Calculated properties

vdW-DF-cx predicts that HfZrO4 in Cmmm has a total energy with respect to the I41/a structure of 52.59 meV/atom.
PET-OMat-S (machine-learned potential) predicts that Ni2ZnO4 in Cmcm (remark: not the ground state) has a total energy with respect to the I41/a structure of 118.2 meV/atom.
DFT (LDA) predicts that Cu2MgO4 in Fd-3m (remark: doubtful) has a total energy with respect to the I41/a structure of 145.9 meV/atom.
MACE-MPA-0 (machine-learned potential) predicts that rutile TaO2 has a total energy with respect to the I41/a structure of 18.96 meV/atom.